Computed values

Formula	System	Functional	Remark	Result
amorphous InGaZnO4 with 6.9 OH per nm²	aniline adsorbed, 1.16 nm² cell	transition-state theory on r2SCAN+rVV10	not checked against measurements; one patch of a glass that a learned potential made; the slab has a lower form	activation energy of non-dissociative desorption at 250 °C (Arrhenius) 1.15 eV; log10 of the prefactor of molecular desorption in s⁻¹ at 250 °C 18.4; log10[k_des,mol (s⁻¹)] at 150 °C 4.7; log10[k_des,mol (s⁻¹)] at 250 °C 7.4; log10[k_des,mol (s⁻¹)] at 350 °C 9.1; log10[k_des,mol (s⁻¹)] at 450 °C 10.4
amorphous Al2O3 with 7.2 OH/nm²	MoOF4 adsorbed, 1.11 nm² surface unit cell	transition-state theory on ωB97M-V//r2SCAN+rVV10	not checked against measurements; one patch of a glass that a learned potential made; the reference surface relaxed to a lower form; the slab has a lower form	activation energy of non-dissociative desorption at 250 °C (Arrhenius) 1.93 eV; log10[k_des,mol (s⁻¹)] at 150 °C -5.5; log10[k_des,mol (s⁻¹)] at 250 °C -1.0; log10[k_des,mol (s⁻¹)] at 350 °C 1.9; log10[k_des,mol (s⁻¹)] at 450 °C 4.0
amorphous Si3N4 surface with 4.3 NH2 nm⁻² and 4.3 NH nm⁻²	bis(ethylcyclopentadienyl)ruthenium adsorbed on a full inhibitor layer of benzoic acid (bound by PhCOOH + NH2* → C7H5O2* + NH3; 4.3 per nm²), 1.16 nm² surface unit cell	transition-state theory on r2SCAN+rVV10	not checked against measurements; one patch of a glass that a learned potential made; the slab has a lower form; with estimated vibrations	activation energy of non-dissociative desorption at 250 °C (Arrhenius) 0.59 eV; log10 of the prefactor of molecular desorption in s⁻¹ at 250 °C 18.2; log10[k_des,mol (s⁻¹)] at 150 °C 11.2; log10[k_des,mol (s⁻¹)] at 250 °C 12.6
amorphous SiO2 with 4.1 OH/nm²	tricarbonyl(trimethylenemethane)ruthenium adsorbed on a full inhibitor layer of (3-aminopropyl)triethoxysilane (bound by APTES + H* → SiC7H18NO2* + C2H6O; 1.4 per nm²), less one molecule per cell,, 1.45 nm² surface unit cell	transition-state theory on r2SCAN+rVV10	not checked against measurements; one patch of a glass that a learned potential made; the slab has a lower form; with estimated vibrations	activation energy of non-dissociative desorption at 250 °C (Arrhenius) 0.67 eV; log10 of the prefactor of molecular desorption in s⁻¹ at 250 °C 17.6; log10[k_des,mol (s⁻¹)] at 150 °C 9.5; log10[k_des,mol (s⁻¹)] at 250 °C 11.1; log10[k_des,mol (s⁻¹)] at 350 °C 12.1
amorphous HfO2 with 6.7 OH/nm²	MoO2Cl2 adsorbed on a full inhibitor layer of trimethoxy(propyl)silane (bound by Si(nPr)(OMe)3 + H* → SiC5H13O2* + CH4O; 2.5 per nm²), less one molecule per cell,, 1.19 nm² surface unit cell	transition-state theory on optB88-vdW//r2SCAN+rVV10	not checked against measurements; one patch of a glass that a learned potential made; with estimated vibrations	activation energy of non-dissociative desorption at 400 °C (Arrhenius) 1.56 eV; log10[k_des,mol (s⁻¹)] at 250 °C 2.1; log10[k_des,mol (s⁻¹)] at 400 °C 5.5; log10[k_des,mol (s⁻¹)] at 550 °C 7.6
bare (110) face of molybdenum	tetrakis(dimethylamido)hafnium adsorbed on a full inhibitor layer of aniline (bound by aniline → C6H6N* + ½ H2; 2.6 per nm²), less one molecule per cell,, 1.54 nm² surface unit cell	transition-state theory on r2SCAN+rVV10	not checked against measurements; with estimated vibrations	activation energy of non-dissociative desorption at 250 °C (Arrhenius) 1.00 eV; log10 of the prefactor of molecular desorption in s⁻¹ at 250 °C 19.1; log10[k_des,mol (s⁻¹)] at 150 °C 7.2; log10[k_des,mol (s⁻¹)] at 250 °C 9.5; log10[k_des,mol (s⁻¹)] at 350 °C 11.0
amorphous Ta2O5 with 4.7 OH/nm²	MoO2Cl2 adsorbed on a full inhibitor layer of acetic acid (bound by AcOH + OH* → C2H3O2* + H2O; 3.9 per nm²), less one molecule per cell,, 1.27 nm² surface unit cell	transition-state theory on HSE06-D3(BJ)//r2SCAN+rVV10	not checked against measurements; one patch of a glass that a learned potential made; the slab has a lower form; with estimated vibrations	activation energy of non-dissociative desorption at 400 °C (Arrhenius) 1.90 eV; log10[k_des,mol (s⁻¹)] at 250 °C 0.6; log10[k_des,mol (s⁻¹)] at 400 °C 4.6; log10[k_des,mol (s⁻¹)] at 550 °C 7.2
amorphous MoO3 slab with a surface OH density of 4.1 per nm², modeling the native oxide on molybdenum	HfCl4 adsorbed on a full inhibitor layer of butanethiol (bound by BuSH + OH* → C4H9S* + H2O; 4.1 per nm²), less one molecule per cell,, 1.46 nm² surface unit cell	transition-state theory on r2SCAN+rVV10	not checked against measurements; one patch of a glass that a learned potential made; with estimated vibrations	activation energy of non-dissociative desorption at 250 °C (Arrhenius) 1.34 eV; log10 of the prefactor of molecular desorption in s⁻¹ at 250 °C 17.8; log10[k_des,mol (s⁻¹)] at 150 °C 1.8; log10[k_des,mol (s⁻¹)] at 250 °C 4.9; log10[k_des,mol (s⁻¹)] at 350 °C 7.0
bare (110) face of tungsten	MoOCl4 adsorbed on a full inhibitor layer of butanal (bound by butanal → C4H7O* + ½ H2; 4.0 per nm²), 1.48 nm² surface unit cell	transition-state theory on optB88-vdW//r2SCAN+rVV10	not checked against measurements; it binds more strongly between the inhibitors; rates may be too high at low temperature; the adsorbed precursor is ionized, so this holds only at about one per cell; with estimated vibrations	activation energy of non-dissociative desorption at 400 °C (Arrhenius) 1.19 eV; log10[k_des,mol (s⁻¹)] at 250 °C 5.1; log10[k_des,mol (s⁻¹)] at 400 °C 7.7; log10[k_des,mol (s⁻¹)] at 550 °C 9.3
hydroxylated m-ZrO2(-111) with 4.5 bridging OH/nm²	bis(dimethylamino)dimethylsilane adsorbed, 1.33 nm² surface unit cell	transition-state theory on r2SCAN+rVV10	not checked against measurements; includes a rearrangement of the surface	activation energy of non-dissociative desorption at 250 °C (Arrhenius) 1.43 eV; log10 of the prefactor of molecular desorption in s⁻¹ at 250 °C 21.0; log10[k_des,mol (s⁻¹)] at 150 °C 3.9; log10[k_des,mol (s⁻¹)] at 250 °C 7.2; log10[k_des,mol (s⁻¹)] at 350 °C 9.4; log10[k_des,mol (s⁻¹)] at 450 °C 11.0
bare (0001) face of ruthenium	(1-ethyl-1,4-cyclohexadiene)(ethylbenzene)ruthenium adsorbed on a full inhibitor layer of acetylacetone (enol) (bound by Hacac → C5H7O2* + ½ H2; 2.5 per nm²), 1.57 nm² surface unit cell	transition-state theory on rev-vdW-DF2//r2SCAN+rVV10	not checked against measurements; with estimated vibrations	activation energy of non-dissociative desorption at 250 °C (Arrhenius) 0.80 eV; log10[k_des,mol (s⁻¹)] at 150 °C 9.6; log10[k_des,mol (s⁻¹)] at 250 °C 11.4; log10[k_des,mol (s⁻¹)] at 350 °C 12.6
wurtzite CoO(0001) with 5.7 bridging OH per nm² (a model of native cobalt oxide)	MoO2Cl2 adsorbed on a full inhibitor layer of acetic acid (bound by AcOH + OH* → C2H3O2* + H2O; 5.7 per nm²), less one molecule per cell,, 1.40 nm² surface unit cell	transition-state theory on rev-vdW-DF2//r2SCAN+rVV10	not checked against measurements; this method nearly closes the oxide's gap; with estimated vibrations	activation energy of non-dissociative desorption at 400 °C (Arrhenius) 1.62 eV; log10[k_des,mol (s⁻¹)] at 250 °C 1.7; log10[k_des,mol (s⁻¹)] at 400 °C 5.2; log10[k_des,mol (s⁻¹)] at 550 °C 7.4